Computed values

Q: What does scalar-relativistic ωB97M-V give for an isolated pair of neutral Mn and Lu atoms (lowest electronic state found, spin-unrestricted) (remark: unlike r2SCAN's)?
A: The number of excess majority-spin electrons at a distance of 0.3 Å is 0.00, the number of excess majority-spin electrons at a distance of 0.35 Å is 0.00 and the number of excess majority-spin electrons at a distance of 1.8 Å is 4.

Task: estimate the scalar-relativistic r2SCAN result for an isolated pair of neutral Co and Zn atoms (lowest electronic state found, spin-unrestricted).
Answer: number of excess majority-spin electrons at a distance of 0.6 Å 1, number of excess majority-spin electrons at a distance of 0.7 Å 1, number of excess majority-spin electrons at a distance of 1 Å 1, number of excess majority-spin electrons at a distance of 1.1 Å 1, number of excess majority-spin electrons at a distance of 1.2 Å 1 and number of excess majority-spin electrons at a distance of 1.3 Å 1

Q: What does scalar-relativistic LDA give for an isolated neutral Ga–Ru atom pair (lowest electronic state found, unrestricted calculation) (remark: unlike r2SCAN's)?
A: The number of excess majority-spin electrons at a distance of 0.45 Å is 1.

Q: What does scalar-relativistic r2SCAN give for an isolated neutral Mn–Ag atom pair (lowest electronic state found, unrestricted calculation)?
A: The number of excess majority-spin electrons at a distance of 2 Å is 6, the number of excess majority-spin electrons at a distance of 2.2 Å is 6 and the number of excess majority-spin electrons at a distance of 2.4 Å is 6.

Task: estimate the scalar-relativistic r2SCAN result for an isolated pair of neutral He and Si atoms (lowest electronic state found, spin-unrestricted).
Answer: number of excess majority-spin electrons at a distance of 1.2 Å 2, number of excess majority-spin electrons at a distance of 1.3 Å 2, number of excess majority-spin electrons at a distance of 1.4 Å 2, number of excess majority-spin electrons at a distance of 1.5 Å 2, number of excess majority-spin electrons at a distance of 1.6 Å 2 and number of excess majority-spin electrons at a distance of 1.8 Å 2

Q: What does scalar-relativistic Hartree-Fock give for an isolated neutral P–In atom pair (lowest electronic state found, unrestricted calculation) (remark: unlike r2SCAN's)?
A: The number of excess majority-spin electrons at a distance of 0.45 Å is 2, the number of excess majority-spin electrons at a distance of 0.5 Å is 2, the number of excess majority-spin electrons at a distance of 0.6 Å is 2 and the number of excess majority-spin electrons at a distance of 1.8 Å is 2.

Task: estimate the scalar-relativistic r2SCAN result for an isolated neutral Cr–Sr atom pair (lowest electronic state found, unrestricted calculation).
Answer: number of excess majority-spin electrons at a distance of 0.25 Å 0.00, number of excess majority-spin electrons at a distance of 0.3 Å 0.00, number of excess majority-spin electrons at a distance of 0.35 Å 4, number of excess majority-spin electrons at a distance of 0.4 Å 4, number of excess majority-spin electrons at a distance of 0.45 Å 4 and number of excess majority-spin electrons at a distance of 0.5 Å 0.00

Q: What does scalar-relativistic PBE0 give for an isolated pair of neutral Sr and Hf atoms (lowest electronic state found, spin-unrestricted) (remark: unlike r2SCAN's)?
A: The number of excess majority-spin electrons at a distance of 1 Å is 2.

Task: estimate the scalar-relativistic r2SCAN result for an isolated pair of neutral Be and Ga atoms (lowest electronic state found, spin-unrestricted).
Answer: number of excess majority-spin electrons at a distance of 0.1 Å 1, number of excess majority-spin electrons at a distance of 0.125 Å 1, number of excess majority-spin electrons at a distance of 0.15 Å 1, number of excess majority-spin electrons at a distance of 0.2 Å 1, number of excess majority-spin electrons at a distance of 0.25 Å 1 and number of excess majority-spin electrons at a distance of 0.3 Å 1

Task: estimate the scalar-relativistic r2SCAN result for an isolated pair of neutral Ti and Pt atoms (lowest electronic state found, spin-unrestricted).
Answer: number of excess majority-spin electrons at a distance of 1.3 Å 2, number of excess majority-spin electrons at a distance of 1.4 Å 2, number of excess majority-spin electrons at a distance of 1.5 Å 2, number of excess majority-spin electrons at a distance of 1.6 Å 2, number of excess majority-spin electrons at a distance of 1.8 Å 2 and number of excess majority-spin electrons at a distance of 2 Å 2

Task: estimate the scalar-relativistic MP2 result for an isolated neutral Sc–Se atom pair (lowest electronic state found, unrestricted calculation) (remark: unlike r2SCAN's).
Answer: number of excess majority-spin electrons at a distance of 1.3 Å 1 and number of excess majority-spin electrons at a distance of 1.4 Å 1

Task: estimate the scalar-relativistic r2SCAN result for an isolated neutral Mn–La atom pair (lowest electronic state found, unrestricted calculation) (remark: spin-contaminated, so the true ground state's may differ).
Answer: number of excess majority-spin electrons at a distance of 0.4 Å 0.00, number of excess majority-spin electrons at a distance of 0.45 Å 0.00 and number of excess majority-spin electrons at a distance of 2 Å 2

Q: What does scalar-relativistic r2SCAN give for an isolated neutral Na–Pt atom pair (lowest electronic state found, unrestricted calculation)?
A: The number of excess majority-spin electrons at a distance of 0.6 Å is 1, the number of excess majority-spin electrons at a distance of 0.7 Å is 5, the number of excess majority-spin electrons at a distance of 0.9 Å is 1, the number of excess majority-spin electrons at a distance of 1 Å is 1, the number of excess majority-spin electrons at a distance of 1.1 Å is 1 and the number of excess majority-spin electrons at a distance of 1.2 Å is 1.

Q: What does scalar-relativistic r2SCAN give for an isolated neutral Se–Lu atom pair (lowest electronic state found, unrestricted calculation)?
A: The number of excess majority-spin electrons at a distance of 0.8 Å is 1, the number of excess majority-spin electrons at a distance of 0.9 Å is 3, the number of excess majority-spin electrons at a distance of 1 Å is 3, the number of excess majority-spin electrons at a distance of 1.1 Å is 3, the number of excess majority-spin electrons at a distance of 1.2 Å is 1 and the number of excess majority-spin electrons at a distance of 1.4 Å is 1.

Task: estimate the scalar-relativistic LDA result for an isolated pair of neutral Ne and Ni atoms (lowest electronic state found, spin-unrestricted) (remark: unlike r2SCAN's).
Answer: number of excess majority-spin electrons at a distance of 1.6 Å 0.00 and number of excess majority-spin electrons at a distance of 1.8 Å 0.00

Q: What does scalar-relativistic r2SCAN give for an isolated pair of neutral Zr and Nb atoms (lowest electronic state found, spin-unrestricted) (remark: spin-contaminated, so the true ground state's may differ)?
A: The number of excess majority-spin electrons at a distance of 0.35 Å is 1 and the number of excess majority-spin electrons at a distance of 1.8 Å is 1.

Task: estimate the scalar-relativistic r2SCAN result for an isolated neutral S–Hg atom pair (lowest electronic state found, unrestricted calculation).
Answer: number of excess majority-spin electrons at a distance of 0.9 Å 0.00, number of excess majority-spin electrons at a distance of 1 Å 0.00, number of excess majority-spin electrons at a distance of 1.1 Å 0.00, number of excess majority-spin electrons at a distance of 1.2 Å 0.00, number of excess majority-spin electrons at a distance of 1.3 Å 0.00 and number of excess majority-spin electrons at a distance of 1.4 Å 0.00

Task: estimate the scalar-relativistic r2SCAN result for an isolated neutral As–Nb atom pair (lowest electronic state found, unrestricted calculation).
Answer: number of excess majority-spin electrons at a distance of 2.2 Å 2

Q: What does scalar-relativistic r2SCAN give for an isolated pair of neutral Mn and Sr atoms (lowest electronic state found, spin-unrestricted)?
A: The number of excess majority-spin electrons at a distance of 0.25 Å is 1, the number of excess majority-spin electrons at a distance of 0.3 Å is 1, the number of excess majority-spin electrons at a distance of 0.35 Å is 5, the number of excess majority-spin electrons at a distance of 0.4 Å is 5, the number of excess majority-spin electrons at a distance of 0.45 Å is 5 and the number of excess majority-spin electrons at a distance of 0.5 Å is 1.

Q: What does scalar-relativistic r2SCAN give for an isolated neutral He–Co atom pair (lowest electronic state found, unrestricted calculation)?
A: The number of excess majority-spin electrons at a distance of 0.25 Å is 1, the number of excess majority-spin electrons at a distance of 0.3 Å is 1, the number of excess majority-spin electrons at a distance of 0.35 Å is 1, the number of excess majority-spin electrons at a distance of 0.4 Å is 1, the number of excess majority-spin electrons at a distance of 0.45 Å is 1 and the number of excess majority-spin electrons at a distance of 0.5 Å is 1.

Task: estimate the scalar-relativistic PBE0 result for an isolated neutral Sc–Bi atom pair (lowest electronic state found, unrestricted calculation) (remark: unlike r2SCAN's).
Answer: number of excess majority-spin electrons at a distance of 1.6 Å 0.00

Q: What does scalar-relativistic LDA give for an isolated pair of neutral F and Sn atoms (lowest electronic state found, spin-unrestricted) (remark: unlike r2SCAN's)?
A: The number of excess majority-spin electrons at a distance of 0.4 Å is 1, the number of excess majority-spin electrons at a distance of 0.5 Å is 1 and the number of excess majority-spin electrons at a distance of 1 Å is 1.

Task: estimate the scalar-relativistic ωB97M-V result for an isolated neutral As–Lu atom pair (lowest electronic state found, unrestricted calculation) (remark: unlike r2SCAN's).
Answer: number of excess majority-spin electrons at a distance of 1.2 Å 0.00

Task: estimate the scalar-relativistic MP2 result for an isolated neutral V–Tc atom pair (lowest electronic state found, unrestricted calculation) (remark: less sure, as one determinant describes the pair poorly; unlike r2SCAN's).
Answer: number of excess majority-spin electrons at a distance of 1.4 Å 2